Calculations on a surface Ru atom (bonded to 9 Ru, and to Cl and Hf of the adsorbate; level with the adsorbate-free surface's top heavy atom) beside intact adsorbed HfCp2Cl2 on bare Ru(0001) (coverage 0.99 per nm²) with r²SCAN ΔSCF on r²SCAN+rVV10 geometries (remark: its lab check passed, but had no case like this; partly dissociated, with a bond stretched by over 18%) yield a Ru 3d5/2 BE (vs. EF, one-point calibration to experiment) of 279.79 eV, a Ru 3d5/2 BE shift from the substrate signal of -0.21 eV, a Ru 3d5/2 XPS shift due to initial-state effects, measured from the substrate's own peak of -0.16 eV and a ΔBE_final(Ru 3d5/2) vs. substrate peak of -0.05 eV.